Simulation summary

[DFT (PBEsol)] SnPb3TeSSe2 (C2/m) (remark: doubtful: the cell and its end members may not have kept one structure): energy of mixing from Pb3SnS2Se2 and Pb3SnTe2Se2 in the R-3m structure = 24.05 meV/atom